{"compound": "TiNbGaC", "space_group": "P6̄m2", "method": "LDA", "heat of formation [eV atom⁻¹]": -0.77}
{"compound": "WMoCr", "space_group": "P3m1", "method": "r2SCAN", "heat of formation [eV atom⁻¹]": 0.14}
{"compound": "Hf₂ZrTiS₈", "space_group": "Pm", "system": "freestanding sheet, 1-layer-thick film", "method": "r2SCAN+D3(BJ)", "heat of formation [eV atom⁻¹]": -1.72}
{"compound": "HfTiN₂", "space_group": "C2/m", "method": "LDA", "remark": "doubtful: it includes the strain energy of another functional's geometry", "heat of formation [eV atom⁻¹]": -2.38}
{"compound": "Ti₆Rh₇Al₁₆", "space_group": "Fm3̄m", "method": "PBEsol", "heat of formation [eV atom⁻¹]": -0.74}
{"compound": "Ca₄Pd₄AsP₃", "space_group": "Fmm2", "method": "SOGGA", "remark": "doubtful: it includes the strain energy of another functional's geometry", "heat of formation [eV atom⁻¹]": -0.98}
{"compound": "LaIr", "space_group": "P63/mmc", "method": "PET-OMAD-S (machine-learned potential)", "heat of formation [eV atom⁻¹]": -0.62}
{"compound": "Pt₅PdTe₄S₈", "space_group": "P1", "method": "rev-vdW-DF2", "heat of formation [eV atom⁻¹]": -0.37}
{"compound": "MgZr3Co2", "space_group": "P4/mmm", "method": "HSE06", "remark": "doubtful: it includes the strain energy of another functional's geometry", "heat of formation [eV atom⁻¹]": -0.22}
{"compound": "Co₃Cu₄Ni", "space_group": "Pm", "method": "r2SCAN", "remark": "doubtful: it includes the strain energy of another functional's geometry", "heat of formation [eV atom⁻¹]": 0.12}
{"compound": "HfTiV₂O₈", "space_group": "Pm", "method": "PBEsol", "heat of formation [eV atom⁻¹]": -2.73}
{"compound": "Ca₆Pd₅Ag", "space_group": "Cmmm", "method": "r2SCAN+SOC", "remark": "doubtful: it includes the strain energy of another functional's geometry", "heat of formation [eV atom⁻¹]": -0.60}